{"formula": "Cu2ZnI4(1 0 1) surface", "sg": "I-42m, no. 121", "case": "slab thickness = 21.3 Å", "xc": "r2SCAN+D3(BJ)-ATM", "surface energy per unit area [J/m²]": 0.21}
{"formula": "CaRh2GeP", "sg": "I4mm, no. 107", "case": "neutral V(Ca), 25-atom host supercell, chemical potentials taken from the elemental phases", "xc": "LAK", "remark": "doubtful: it includes the strain energy of another functional's geometry", "defect formation energy [eV]": 2.13}
{"formula": "Ta8Pt", "sg": "I4/mmm, no. 139", "case": "neutral Pt(Ta) (8-fold site), Ta-rich limit, 27-atom supercell", "xc": "rev-vdW-DF2", "remark": "doubtful: it includes the strain energy of another functional's geometry", "defect formation energy [eV]": 1.21}
{"formula": "Ca2HfZrSb4", "sg": "P2/m", "case": "neutral Zr-on-Hf antisite, 32-atom cell", "xc": "DFT-r2SCAN", "average outward displacement of the defect's nearest neighbors [Å]": 0.020, "maximum host-atom displacement [Å]": 0.021}
{"formula": "Sr2CuO2ClI", "sg": "I4mm, no. 107", "xc": "DFT-PBEsol", "volume per atom [Å³/atom]": 20.0}
{"formula": "BaAg4Sb2(1 0 0) surface", "sg": "P42/mnm, no. 136", "case": "slab thickness = 12.7 Å", "xc": "DFT-PBEsol", "WF [eV]": 4.23}
{"formula": "Sc4Al3N7", "sg": "Cm, no. 8", "case": "S(N) (site 4 of 7), 1 of 21 replaced", "xc": "MACE-MPA-0 (machine-learned potential)", "ΔE_sub [eV]": 1.72}
{"formula": "TaSnPt2Se8", "sg": "Pm, no. 6", "xc": "r2SCAN+D3(BJ)", "ΔHf [eV/atom]": -0.52}